a-InGaZnO4, O atom (bonded to 2 In, 1 Ga and 1 Zn; 3.93 Å from the defect) at interstitial H (charge -1; as a hydroxyl; nearest metals Ga at 2.4 Å, Ga at 2.4 Å, Zn at 2.6 Å, Zn at 3.1 Å and Zn at 3.1 Å) by DFT (r2SCAN) (remark: not checked against measurements; a learned potential made the glass; metals trap two of the electrons, and in HSE06 such forms are almost never as stable as charge +1; includes a lasting rearrangement of the glass; without the cell's charged background, about 0.2 eV higher per unit of positive charge; with the core hole its sign may differ) → initial-state oxygen 1s core-electron binding energy minus its mean value in the film without defects 0.10 eV, initial-state O 1s core-level binding energy shift relative to the same atom in the defect-free structure -0.06 eV